{"formula": "orthorhombic ZrScLaMgO", "sg": "Pmmm", "xc": "DFT (PBEsol)", "remark": "doubtful: the cell and its end members may not have kept one structure", "energy of mixing from MgSc2ZrO and MgLa2ZrO in the P4/mmm structure [meV/atom]": 69.02}